First-principles data

[r2SCAN] monoclinic YCrOTe2 in C2/m, no. 12: stiffness matrix element C44 = 33.6 GPa, stiffness matrix element C55 = 32.0 GPa, stiffness matrix element C66 = 29.7 GPa, stiffness matrix element C15 = 13.3 GPa, stiffness matrix element C25 = 3.9 GPa, stiffness matrix element C35 = 9.6 GPa
[r2SCAN] rhombohedral Sr2CaPt7B2 in R-3m, no. 166: strontium 4d density of states at the Fermi energy per eV per strontium atom = 0.16, calcium 3d density of states at the Fermi energy per eV per calcium atom = 0.071, platinum 5d density of states at the Fermi energy per eV per platinum atom = 0.11, boron 2p density of states at the Fermi energy per eV per boron atom = 0.15
[r2SCAN] tetragonal V5CrMn4 in P4/mmm, no. 123: minimum vanadium–chromium bond distance d_min = 2.55 Å, minimum vanadium–manganese bond distance d_min = 2.55 Å
[r2SCAN+rVV10] monoclinic NaCdInCl4 in P2_1/m, no. 11: average net Bader charge per Na atom = 0.89 e, average net Bader charge per Cd atom = 1.13 e, average net Bader charge per In atom = 0.83 e, average net Bader charge per Cl atom = -0.71 e
[r2SCAN] Mg2TaIr3 in Cmmm: bulk elastic modulus = 192 GPa
[r2SCAN] CaSc4Ag5 in P4/mmm: real part of the dielectric function at 633 nm = -3.1, dielectric loss factor ε″ at 633 nm wavelength = 6.7
[r2SCAN+U] cubic LaCr3Ti4O12 in Im-3, no. 204: magnetization = 0.71 T, Fermi-level spin polarization = 100 %
[r2SCAN] trigonal Rh3CuGa2 in P-3m1, no. 164: Rh 4d orbital occupancy per atom = 8.4, occupied Rh 4d band center relative to the Fermi level = -2.48 eV, Cu 3d orbital occupancy per atom = 9.7, occupied Cu 3d band center relative to the Fermi level = -2.46 eV, Ga 4s orbital occupancy per atom = 1.1, occupied Ga 4s band center relative to the Fermi level = -7.41 eV
[r2SCAN+rVV10] monoclinic Hg2Br3F in C2/m, no. 12: minimum mercury–fluorine bond distance d_min = 2.12 Å, minimum mercury–bromine bond distance d_min = 2.47 Å
[r2SCAN] AgGa6Al12 in R-3 (remark: metallic, and in good metals electrons carry most of the heat): ratio of bulk to shear moduli (K/G) = 6.43, longitudinal acoustic velocity = 4.49 km/s, sound velocity vT (shear mode) = 1.61 km/s, Debye velocity = 1.83 km/s, Debye characteristic temperature = 210 K, amorphous limit of the lattice thermal conductivity = 0.64 W/mK
[r2SCAN] tetragonal Ti9Fe2Ru18B8 in P4/mbm, no. 127: titanium 3d density of states at the Fermi energy per eV per titanium atom = 0.23, iron 3d density of states at the Fermi energy per eV per iron atom = 0.28, ruthenium 4d density of states at the Fermi energy per eV per ruthenium atom = 0.31, boron 2p density of states at the Fermi energy per eV per boron atom = 0.083
[r2SCAN+rVV10] diindium pentatelluride(I): average net Bader charge per In atom = 0.81 e, average net Bader charge per Te atom = -0.33 e
[r2SCAN+U] double perovskite Ca2FeWO6 in P2_1/c, no. 14: electron band mass = 2.50 m_e
[r2SCAN] orthorhombic MgZrGe in Pnma, no. 62: interband ε2 at 3 eV = 17, interband ε2 at 5 eV = 12
[r2SCAN+U+rVV10] Rb2CuVBr6 in P-3m1: atomic volume = 29 A^3/atom
[r2SCAN] La2Co2In in Pbam: closest Co–Co contact distance = 2.25 Å, minimum cobalt–indium bond distance d_min = 2.99 Å, minimum lanthanum–cobalt bond distance d_min = 3.00 Å